DFT results

CoPd3Zn4 (P4/mmm); r2SCAN; electronic DOS in a window of about ±0.4 eV centered on the Fermi energy: 0.384 states/eV per atom
Zn₂Cd₂SSe₃ (Amm2, no. 38); HISS; calculated largest eigenvalue gap in the neighborhood of the Fermi level: 2.297 eV; calculated occupied-unoccupied gap: 2.297 eV
CrScNa₂Se₄ (P2/m, no. 10), neutral Na-site vacancy (VNa) (site 1 of 2), pure-element reservoirs, 32-atom supercell; SOGGA11 (remark: doubtful: it includes the strain energy of another functional's geometry); energy of formation: 1.97 eV
Rh8Al (I4/mmm), (110) surface, 22.7 Å film; HSE06; electronic DOS in a window of about ±0.2 eV centered on the Fermi energy: 1.015 states/eV per atom
Cr₂SrRb₂O₈ (R3̄m, no. 166); PET-OMAD-S (machine-learned potential); volume: 15.7 Å³ per atom
WSi₃C₄ (Cm, no. 8), (010) face, t_film = 7.7 Å; PET-OMAD-S (machine-learned potential); surface energy σ: 2.26 J m-2
Mg3YCu3 (P63/m), (0001) surface, 8.7 Å film; HISS; electronic DOS in a window of about ±0.2 eV centered on the Fermi energy: 0.488 states/eV per atom
Sn₃Ru₂Ti₃ (P6̄2m, no. 189), (101̄0) face, t_film = 6.3 Å; PBEsol; WF: 4.30 eV
Al₄Mn (I4/m, no. 87), (110) face, t_film = 13.2 Å; PBEsol; nearest-neighbor distance averaged over all atoms: 2.625 Å; distance between the top and bottom atomic planes of the slab: 12.19 Å; minimum interatomic distance: 2.593 Å
Hf₂YN₃ (C2/m, no. 12); r2SCAN; a: 5.677 Å; b-axis length: 9.836 Å; c-axis length: 3.260 Å
Ni₂La₃Si₃ (Cmcm, no. 63), (110) face, t_film = 7.6 Å; N12 (remark: doubtful: it includes the strain energy of another functional's geometry); surface energy σ: 1.37 J m-2
BiNiLaBaO₆ (Cm, no. 8); HSE06; calculated largest eigenvalue gap in the neighborhood of the Fermi level: 0.424 eV; calculated occupied-unoccupied gap: 0.424 eV
Zn₂Cd₃BeTe₆ (P1, no. 1), neutral Cd-on-Te antisite defect (CdTe) (site 4 of 6), pure-element reservoirs, 24-atom supercell; PBEsol; energy of formation: 2.91 eV
Mg6RhAg (I4/mmm); PBEsol; calculated energy gap: 0.00 eV
Ag2CdGeSeTe3 (Cm), (010) surface, 13.3 Å film; PBEsol+D3 (remark: doubtful: it includes the strain energy of another functional's geometry); surface energy σ: 0.59 J m-2
LaNiGe3 (I4mm), Sb substituting for Ge (5-fold site), 1 in 15; LDA (remark: doubtful: it includes the strain energy of another functional's geometry); ΔE_sub: 0.66 eV